Simulation summary

According to DFT-r2SCAN, ScCr2Ge2 [I4/mmm] (-1.5% biaxial strain in the (001) plane) has an electronic DOS in a window of about ±0.2 eV centered on the Fermi energy of 0.389 states/eV per atom, a maximum site-projected spin moment of 3.049 μB, a strain energy of 4.245 meV per atom and a mean in-plane stress (negative in compression) of -2.761 GPa. According to DFT-r2SCAN, ordered Mg₀.₅Cd₀.₅MoO₄ [P2] has a formation energy of -2.23 eV/atom. At the DFT-r2SCAN level, Ta₄CrC₄ [I4/m] (on the lattice of Ta4NbC4) shows an average nearest-neighbor distance ⟨d_NN⟩ of 2.085 angstrom and a ⟨d⟩ from the Cr site to its 4 NNs of 2.183 angstrom. At the DFT-PBEsol level, BeZn₂Se₂Te [P3m1] shows a formation energy of -0.57 eV/atom. At the DFT-PBEsol level, TaIrCu₄ [F-43m] shows an average volume per atom of 12.4 Å³/atom. At the DFT-r2SCAN level, ordered CaZnGe₀.₅Sn₀.₅ [P-6m2] shows a formation energy of -0.57 eV/atom. According to DFT-PBEsol, a sheet of In3GaTe4 (+1.5% uniaxial strain along a shortest lattice vector) has an electron affinity of 4.13 eV. At the DFT-HSE06 level, TaRu₃ [Pm-3m] (on the lattice of VRu3) shows an electronic DOS in a window of about ±0.2 eV centered on the Fermi energy of 0.777 states/eV per atom, an average v_F of 6.676 10⁵ m/s, a G_H of 177.4 GPa, a VRH-averaged elastic modulus E of 469.8 GPa, a C11 of 573.1 GPa and a C12 of 381.2 GPa.